DFT results

AgAl8CuW2 (P312, no. 149) by r²SCAN → lattice constant a 4.960 Å, lattice constant c 8.543 Å